Simulation summary

Compound, Case, Theory, Remark, Thermochemical threshold Eth(0 K) [eV]
gas-phase dissociative ionization e⁻ + ZnMe(NC4H8) → ZnMe + NC4H8⁺ (rearranged) + 2 e⁻, ligand: pyrrolidino, B2GP-PLYP-D3(BJ)//ωB97X-D3(BJ), not checked against measurements, 8.14
reaction ClNO(g) + e⁻ → NCl⁺(g) + O⁻(g) + e⁻, -, PBE0-D3(BJ)//ωB97X-D3(BJ), not checked against measurements, 14.82
gas-phase ion-pair formation e⁻ + MoCp(CO)2(NO) → MoCp(CO)2⁺ + NO⁻ + e⁻, -, r²SCAN-D4//ωB97X-D3(BJ), not checked against measurements; a ground state's spin is unsure, 10.50
gas-phase dissociative electron attachment e⁻ + InMe3(C2H4) → InMe3⁻ + C2H4, -, r²SCAN-D4//ωB97X-D3(BJ), not checked against measurements, -0.05
gas-phase dissociative ionization e⁻ + iPrNH2 → (CH3)2CNH2 + H⁺ + 2 e⁻, parent molecule: isopropylamine, PBE0-D3(BJ)//ωB97X-D3(BJ), -, 17.24
gas-phase dissociative ionization e⁻ + Sn(OMe) → Sn + OCH3⁺ (rearranged) + 2 e⁻, -, ωB97M-V//ωB97X-D3(BJ), not checked against measurements; an atom's spin-orbit lowering may be too small, 10.26
gas-phase ion-pair formation e⁻ + Ga(allyl)2 → Ga(allyl)⁺ + allyl⁻ + e⁻, -, ωB97M-V//ωB97X-D3(BJ), not checked against measurements, 7.32
reaction SOCl(g) + e⁻ → SCl⁺(g) + O⁻(g) + e⁻, -, CCSD(T)//ωB97X-D3(BJ), not checked against measurements, 12.89
AsOCl⁻ formation by electron attachment to gas-phase AsOCl₂ with loss of a neutral chlorine atom, -, r²SCAN-D4//ωB97X-D3(BJ), not checked against measurements, -0.26
gas-phase dissociative ionization e⁻ + Ge(OH)(OiPr) → Ge(OiPr) + OH⁺ + 2 e⁻, -, ωB97M-V//ωB97X-D3(BJ), not checked against measurements, 17.48
gas-phase dissociative electron attachment e⁻ + Zn(OH)(acac) → Zn(OH)⁻ + acac, acac: acetylacetonato, B2GP-PLYP-D3(BJ)//ωB97X-D3(BJ), not checked against measurements, 2.70
gas-phase dissociative electron attachment e⁻ + Si(OH)(OMe)3 → Si(OH)(OMe)2⁻ + OCH3, -, B2GP-PLYP-D3(BJ)//ωB97X-D3(BJ), not checked against measurements, 4.01
CHBrI⁻ formation by electron attachment to gas-phase CHFBrI with loss of a neutral fluorine atom, -, PBE0-D3(BJ)//ωB97X-D3(BJ), not checked against measurements, 2.73
gas-phase dissociative electron attachment e⁻ + ZnMe(NiPr2) → ZnMe⁻ + NiPr2, -, r²SCAN-D4//ωB97X-D3(BJ), not checked against measurements, 2.18
the gas-phase ion-pair formation e⁻ + AlBr → Al⁺ + Br⁻ + e⁻, -, ωB97M-V//ωB97X-D3(BJ), not checked against measurements, 6.96
reaction SnCl(NH₂)₃(g) + e⁻ → SnCl(NH₂)₂(g) + NH₂⁻(g), -, B2GP-PLYP-D3(BJ)//ωB97X-D3(BJ), not checked against measurements, 2.40
gas-phase ion-pair formation e⁻ + SnMe2(NH2) → SnMe2⁺ + NH2⁻ + e⁻, -, CCSD(T)//ωB97X-D3(BJ), not checked against measurements, 9.13
gas-phase ion-pair formation e⁻ + Ta(OEt)2 → Ta(OEt)⁺ + OEt⁻ + e⁻, -, PBE0-D3(BJ)//ωB97X-D3(BJ), not checked against measurements; a ground state's spin is unsure, 10.00
SiH₂(OH)⁻ formation by electron attachment to gas-phase SiH₃(OH) with loss of a neutral hydrogen atom, -, r²SCAN-D4//ωB97X-D3(BJ), not checked against measurements, 2.73
"dissociative electron ionisation of an isolated SnF₂Br molecule into SnF₂⁺, atomic bromine and 2 outgoing electrons", -, B2GP-PLYP-D3(BJ)//ωB97X-D3(BJ), not checked against measurements, 12.14
dissociative ionization of gaseous SnH₂Cl₂ into SnH₂Cl + Cl⁺ + 2 e⁻ by electron impact, -, ωB97M-V//ωB97X-D3(BJ), not checked against measurements, 16.88
gas-phase dissociative electron attachment e⁻ + ZnH(hmds) → Zn(hmds) + H⁻, hmds: bis(trimethylsilyl)amido, r²SCAN-D4//ωB97X-D3(BJ), not checked against measurements, 2.75
dissociative ionization of gaseous SbF₂Br into SbF₂ + Br⁺ + 2 e⁻ by electron impact, -, r²SCAN-D4//ωB97X-D3(BJ), not checked against measurements, 14.93
gas-phase dissociative electron attachment e⁻ + ZnMe(hfac) → ZnMe + hfac⁻, hfac: hexafluoroacetylacetonato, r²SCAN-D4//ωB97X-D3(BJ), not checked against measurements, 0.38